Calculated properties

hexagonal Mg2ZnN2 in #194 was studied in HSE06, where its theoretical lowest direct bandgap equals 1.48 eV and its density ρ equals 3.88 g/cm^3.
Within r2SCAN+U, NaFe3TiO7 in C2 is found to have a net magnetic moment μ of 0.00 Bohr magnetons per atom.
trigonal LiMn2F6 in #150 was studied in r2SCAN+U, where its heat of formation equals -2.94 eV atom⁻¹.
hexagonal MnPdSi in #189 was studied in r2SCAN, where its density ρ equals 7.34 g/cm^3, its energy relative to competing phases equals 1 meV/atom, its energy of cohesion equals 4.53 eV atom⁻¹ and its electronic density of states at the Fermi level N(EF) equals 0.22 per eV per atom.